According to DFT (r2SCAN), monoclinic Mg2CuGa6 [C2/m] has an ε′(633 nm) of -28 and an ε_2 at 633 nm of 26. According to DFT (r2SCAN), trigonal HfTiInN [P-3m1] has an ε′(633 nm) of 2.9 and an ε_2 at 633 nm of 24. At the r2SCAN+rVV10 level, monoclinic Nb2NiSe6 [C2/m] shows an ε′(633 nm) of 10 and an ε_2 at 633 nm of 11. According to r2SCAN+rVV10, Ba5SrAs4 [Immm] has an ε′(633 nm) of 10 and an ε_2 at 633 nm of 4.7. At the DFT (r2SCAN) level, CrFe [P4/nmm] shows an ε′(633 nm) of 3.5 and an ε_2 at 633 nm of 30. At the DFT (r2SCAN) level, orthorhombic MgHf2In5 [Pbam] shows an ε′(633 nm) of 3.5 and an ε_2 at 633 nm of 24. According to DFT (r2SCAN), orthorhombic Gd2Co2Al [Immm] has an ε′(633 nm) of -1.0 and an ε_2 at 633 nm of 20. According to DFT (r2SCAN), Sc3Mg2 [P4/mmm] has an ε′(633 nm) of -0.62 and an ε_2 at 633 nm of 18.